DFT-r2SCAN predicts that Y3AgO6 (P-1) (at 600 K) has a cubic force at classical thermal amplitudes (% of harmonic) of 21, a percentage contribution of four-phonon processes to the scattering of heat-carrying phonons of 8 and a percentage contribution of tunneling to thermal conductivity of 11.